First-principles data

## Ti4TaRu (110) surface in #12, film 11.6 angstroms in thickness
PBEsol results
surface energy: 2.3 J/m2

## Cu7Al3 (100) surface in #12, film 6.4 angstroms in thickness
PBEsol results
work function: 4.4 eV